| compound | case | method | remark | result |
|---|---|---|---|---|
| reaction Ru(C2H5)Cp(CO)2* → Ru(CH3CH)Cp(CO)2* + H* on Ru(0001) precovered with 5.0 O per nm² | slab area 1.59 × 10⁻¹⁴ cm² per cell | r2SCAN+rVV10//rev-vdW-DF2 | the same calculation in rev-vdW-DF2 missed its lab check on clean surfaces' barriers | activation barrier from the adsorbed reactant 0.43 eV; energy of the transition state relative to the gas-phase reactant -2.17 eV; energy of the transition state less that on the clean surface, both relative to the gas 0.89 eV |
| CHCC* → CHC* + C* on Mo(111) | - | r2SCAN+rVV10//rev-vdW-DF2 | the same calculation in rev-vdW-DF2 missed its lab check | activation barrier from the adsorbed reactant 1.21 eV |
| CH₃NCH₂* → CH₃NCH* + H* on Rh(111) | - | r2SCAN+rVV10//rev-vdW-DF2 | the same calculation in rev-vdW-DF2 missed its lab check; the slab's lower magnetic state isn't used | activation barrier from the adsorbed reactant 0.36 eV; energy of the transition state relative to the gas-phase reactant -1.68 eV |
| CCH₂CH₂CCCH₂CHC* → CCH₂CH₂CCCHCHC* + H* on Ir(111) | - | r2SCAN+rVV10//rev-vdW-DF2 | the same calculation in rev-vdW-DF2 missed its lab check | activation barrier from the adsorbed reactant 1.20 eV |
| reaction Ti(CH3NCH2)(N(CH3)2)2(Cp)* → Ti(N(CH3)2)2(Cp)* + CH3NCH2* on Si-terminated C54-TiSi2(111) | - | rev-vdW-DF2 | this method missed its lab check | activation barrier from the adsorbed reactant 1.54 eV |
| SiHCH₃* → CH₃* + SiH* on Si-terminated RhSi(011) (MnP-type, b < a < c) | - | optB88-vdW//rev-vdW-DF2 | the same calculation in rev-vdW-DF2 missed its lab check | activation barrier from the adsorbed reactant 0.94 eV |